| Crystal | Space group | System | Method | Remark | Result |
|---|---|---|---|---|---|
| MnK2F8 | Pnma, orthorhombic | - | r2SCAN+rVV10 | - | modulus of rigidity 14 GPa; E-modulus 37 GPa |
| (21-31)-oriented AlNiTb surface | P-62m, hexagonal | treated as non-magnetic | r²SCAN | - | surface energy σ 1.51 J m-2 |
| (01-18)-oriented Sc4Sb3Se surface | R-3m, rhombohedral | - | RPBE | - | E_ads(N) from RPBE 0.39 eV |
| Mn2Sb3O6Cl | P2/c, monoclinic | - | r2SCAN+U+rVV10 | - | largest atomic magnetic moment 4.10 Bohr magnetons; magnetization 0.00 T; magnetic energy difference ΔE = E_other − EFM (lowest-energy other order) -19 meV per magnetic atom |
| ordered Mg0.4Cd0.6Se | I-4m2, tetragonal | neutral Se-site vacancy, Se-rich regime | r2SCAN+rVV10 | - | energy of formation 2.99 eV |
| Sc3SbTe2 | Immm, orthorhombic | - | r2SCAN+rVV10 | - | γ (most stable face and termination) 0.59 J m-2 |
| thulium sesquisulfide | P21/m, monoclinic | P incorporated on the S sublattice | r2SCAN, against HSE06's band edges | 4f levels left out | donor level below the CBM 0.88 eV; depth of the deepest CTL from the closest band edge 0.88 eV |
| PtPbBr6 | C2/c, monoclinic | Bi incorporated on the Pt sublattice | r2SCAN+rVV10, against HSE06's band edges | - | donor level below the CBM 1.93 eV; acceptor ionization energy ΔEA from the valence band edge 0.95 eV; depth of the deepest CTL from the closest band edge 0.95 eV |
| Hf2YN3 | P-3m1, trigonal | - | r²SCAN | - | crystallographic density Dx 10.88 g/cm³; energy relative to the most stable decomposition products 17 meV atom⁻¹; atomization energy per atom 7.18 eV/atom; D(EF) 0.25 per eV per atom |
| BeTe | F-43m | - | r2SCAN, without spin-orbit coupling, averaged at 300 K, over all directions | - | mean hole effective mass mh* 0.41 mₑ |
| MnZn4S5 | P3m1, trigonal | - | r2SCAN+rVV10 | - | largest atomic magnetic moment 4.08 Bohr magnetons; magnetization 0.00 T; magnetic energy difference ΔE = E_other − EFM (lowest-energy other order) -146 meV per magnetic atom |
| W2MnYO8 | P2, monoclinic | - | r2SCAN+U | - | bulk elastic modulus 146 GPa |